formula & case & theory & remark & result \\
\hline
perovskite SrHfO3 with 1 N and 1 F both substituting for O per 8 formula units & energetically preferred among sampled configurations, mechanically free, P1 structure & r2SCAN+rVV10 & not checked against measurements & average bond length at the Sr sites 2.692 Å; shortest bond distance involving strontium 2.487 Å; Sr-site ECoN 8.2; max. Sr displacement from ideal site 0.19 Å; average bond length at the Hf sites 2.079 Å; shortest bond distance involving hafnium 1.969 Å \\
perovskite SrTiO3 with 1 Zr for Ti in 4 formula units & (001) film at -2% biaxial strain, space group P4 & r2SCAN+rVV10 & not checked against measurements; for one orientation of the dopants & average bond length at the Sr sites 2.712 Å; shortest bond distance involving strontium 2.545 Å; Sr-site ECoN 10.5; max. Sr displacement from ideal site 0.13 Å; average bond length at the Zr sites 2.063 Å; shortest bond distance involving zirconium 2.051 Å \\
perovskite SrHfO3 & (001) film at 0% biaxial strain, space group Pnma & r2SCAN+rVV10 & not checked against measurements & average bond length at the Sr sites 2.688 Å; shortest bond distance involving strontium 2.519 Å; Sr-site ECoN 8.2; max. Sr displacement from ideal site 0.16 Å; average bond length at the Hf sites 2.078 Å; shortest bond distance involving hafnium 2.077 Å \\
perovskite SrHfO3 with 1 substitutional Y_Hf and 1 interstitial H in 8 formula units & energetically preferred among sampled configurations, mechanically free, P1 structure & r2SCAN+rVV10 & not checked against measurements & average bond length at the Sr sites 2.668 Å; shortest bond distance involving strontium 2.416 Å; Sr-site ECoN 7.8; max. Sr displacement from ideal site 0.41 Å; average bond length at the Hf sites 2.083 Å; shortest bond distance involving hafnium 1.973 Å \\
Sr3Ti2O7:Sn (Ruddlesden-Popper structure, 2 Sn in place of Ti per 2 f.u.) & most stable of the configurations tested, unstressed P21/m structure & r2SCAN+rVV10 & not checked against measurements & average bond length at the Sr sites 2.698 Å; shortest bond distance involving strontium 2.410 Å; Sr-site ECoN 9.1; max. Sr displacement from ideal site 0.06 Å; average bond length at the Sn sites 2.042 Å; shortest bond distance involving tin 2.034 Å \\
SrGeO3 with the ilmenite structure & space group R-3, zero stress & r2SCAN+rVV10 & not checked against measurements; the ilmenite-type cell's phonons weren't tested & average bond length at the Sr sites 2.467 Å; Sr-site ECoN 5.5; average bond length at the Ge sites 1.928 Å; Ge-site ECoN 6 \\
a (110) superlattice of perovskite SrTiO3 and CaHfO3 & 1 and 1 cation planes in turn, stress-free, space group Ccc2 & r2SCAN+rVV10 & not checked against measurements & average bond length at the Sr sites 2.686 Å; shortest bond distance involving strontium 2.481 Å; Sr-site ECoN 9.6; max. Sr displacement from ideal site 0.22 Å; average bond length at the Ca sites 2.431 Å; shortest bond distance involving calcium 2.327 Å \\
perovskite-type SrTiO3 in which hafnium replaces 1 of the titanium atoms in 4 formula units & (110) epilayer with +2% biaxial strain, sp. gr. P1 & r2SCAN+rVV10 & not checked against measurements; for one orientation of the dopants & average bond length at the Sr sites 2.759 Å; shortest bond distance involving strontium 2.553 Å; Sr-site ECoN 10.7; max. Sr displacement from ideal site 0.14 Å; average bond length at the Hf sites 2.070 Å; shortest bond distance involving hafnium 2.054 Å \\